crystal, space group, method, bulk modulus K [GPa]
Ca6La3Al2GaN3, #12, r²SCAN, 57
Zn3Cd2HgTe6, Cm, PET-OMat-S+D3(BJ) (machine-learned potential), 43
CuInSeS, #9, PBEsol, 69
Pd3NiSb8, #148, PBEsol, 103